We ran HSE06 on r2SCAN geometries on a Ga atom (bonded to 4 O; 3.28 Å from the defect) at an O vacancy holding one H (charge -1; as H on metal; the missing O was bonded to 1 Ga and 3 Zn; nearest metals Zn at 1.5 Å, Ga at 1.7 Å, Zn at 2.0 Å, Zn at 2.3 Å and Ga at 3.5 Å) in amorphous In-Ga-Zn-O (In:Ga:Zn = 1:3:6) (remark: such values missed their lab check; a learned potential made the glass; metals trap two of the electrons, and in HSE06 such forms are almost never as stable as charge +1) and found that its ⁷¹Ga quadrupole coupling constant (C_Q) is -13.2 MHz.

When EtSH adsorbed on amorphous Ta2O5 with 4.7 OH per nm² (non-dissociative adsorption, θ = 0.79 nm⁻²) is calculated with RPBE-D3//r2SCAN+rVV10 (remark: not checked against measurements; one small patch, and a learned potential made the glass; the surface is metastable, as it has a lower form), the adsorption energy (negative if bound) is -0.82 eV.

We ran HSE06 on r2SCAN geometries on a Zn atom (bonded to 4 O; 3.28 Å from the defect) at an O vacancy with one H 4.1 Å away (charge -1; as H on metal; the missing O was bonded to 2 In and 2 Zn; the metals nearest to the vacant site are Zn at 1.6 Å, In at 1.8 Å, In at 2.5 Å, In at 3.1 Å and Zn at 3.3 Å) in amorphous In-Zn mixed oxide with a molar In-to-Zn ratio of 1:1 (remark: such values missed their lab check; a learned potential made the glass; metals trap two of the electrons, and in HSE06 such forms are almost never as stable as charge +1) and found that its electric quadrupole interaction constant C_Q(⁶⁷Zn) is 31.8 MHz.

We ran PBEsol on HSE06 geometries on Sc on the Si site (Sc_Si) in 3C-SiC (3C polytype, charge 0, spin 1/2, about C3v symmetry, nucleus: Sc with 4 C at 2.10 to 2.17 Å, part of the defect, 2.17 Å from the atom with the most spin) (remark: transition-metal guests' couplings missed their lab check) and found that its isotropic ⁴⁵Sc hyperfine coupling constant A_iso is -12.1 MHz and its b(⁴⁵Sc) (where A∥ = a + 2b) is 24.6 MHz.